Computed values

| Crystal | Space group | Case | Theory | Electronic density of states near the Fermi level (within about 0.2 eV) [states/eV per atom] |
|---|---|---|---|---|
| ZrTa3Ga2 | Fmm2 | (110) surface, 8.9 Å film | PBEsol | 0.803 |
| BaZn | - | (110) film, about 11 Å thick, with La for the outermost Ba | PBEsol | 0.912 |